First-principles data

compound	symmetry	case	method	remark	result
intermetallic Y3Zn2Al7	R-3m	neutral antisite Zn on the Al sublattice (6-fold site), 48-atom cell	LDA	-	density of states within about 0.4 eV of the Fermi level 0.352 states/eV per atom
intermetallic Sr2AuIn7	Cmm2	Eu at the Sr position (next to 16 In), 1 in 6	PBEsol	-	density of states within about 0.4 eV of the Fermi level 0.446 states/eV per atom; spin polarisation near the Fermi level 32.14 %; net spin moment of the cell 6.91 μB; largest spin moment on one atom 6.931 μB
lanthanum aluminum oxide (La3AlO)	Cmcm	Y at the La position (15-fold site), 1 in 18	r2SCAN	-	density of states within about 0.4 eV of the Fermi level 0.772 states/eV per atom
4H(b)-tantalum(IV) selenide	-	In at the Ta position (site 1 of 2), 1 in 16	rVV10	doubtful: the cells may differ in a second way, such as a distortion that only some of them made, so their differences needn't come from the stated change	density of states within about 0.4 eV of the Fermi level 0.541 states/eV per atom
Sr2Ni4Mg3Zn3	Cmmm	-	PBEsol	-	density of states within about 0.4 eV of the Fermi level 0.510 states/eV per atom; shear modulus (Hill average) 36.78 GPa; Young's modulus (Hill average) 93.74 GPa; highest zone-centre vibration of the computed cell 375.3 cm⁻¹; Poisson's ratio (Hill average) 0.274; longitudinal speed of sound in a polycrystal 4.727 km/s
MoS2SeTeV	Pm	-	r2SCAN+D3(BJ)	-	density of states within about 0.4 eV of the Fermi level 0.222 states/eV per atom; spin polarisation near the Fermi level -34.45 %; largest spin moment on one atom 1.012 μB
Mg4Sc3Ag	P4/mmm	Ti substituting for Sc (14-fold site), 1 in 12	PBEsol	-	density of states within about 0.4 eV of the Fermi level 0.849 states/eV per atom; spin polarisation near the Fermi level 0.98 %; net spin moment of the cell 0.207 μB; largest spin moment on one atom 0.726 μB
intermetallic RuNiCu8Al2	P3m1	-	r2SCAN	-	density of states within about 0.4 eV of the Fermi level 0.530 states/eV per atom
iron rhodium sulfide (FeRh2S4)	I4_1/amd	Cr at the Fe position, 1 in 4	r2SCAN	doubtful: the cell isn't fully relaxed	density of states within about 0.4 eV of the Fermi level 0.349 states/eV per atom; spin polarisation near the Fermi level -29.39 %; net spin moment of the cell 16 μB; largest spin moment on one atom 3.352 μB
intermetallic Mn7Fe9	Pm-3m	Re at the Mn position (site 3 of 3), 1 in 14	r2SCAN	doubtful	density of states within about 0.4 eV of the Fermi level 0.983 states/eV per atom; spin polarisation near the Fermi level 4.01 %; net spin moment of the cell 70.03 μB; largest spin moment on one atom 3.100 μB
Ca2ScPd4Ge3	P-4m2	Sb substituting for Ge (8-fold site), 6.67% Sb	r2SCAN-L	-	density of states within about 0.4 eV of the Fermi level 0.564 states/eV per atom
calcium palladium germanide (Ca5Pd2Ge)	Fmmm	neutral Pd monovacancy (site 2 of 2), 32-atom cell	HSE06	-	density of states within about 0.4 eV of the Fermi level 0.468 states/eV per atom
platinum boride (Pt2B)	P6_3/mmc	Sb at the Pt position, 1 in 16	HSE06	-	density of states within about 0.4 eV of the Fermi level 0.267 states/eV per atom
intermetallic MoRh7	Fm-3m	neutral Rh monovacancy (next to 12 Rh), 32-atom cell	PBEsol	-	density of states within about 0.4 eV of the Fermi level 1.134 states/eV per atom
NbRh5Si	P4/mmm	-	PBEsol	-	density of states within about 0.4 eV of the Fermi level 0.727 states/eV per atom
bcc gold	-	Rh at a substitutional site, 1 in 32	LDA	-	density of states within about 0.4 eV of the Fermi level 0.372 states/eV per atom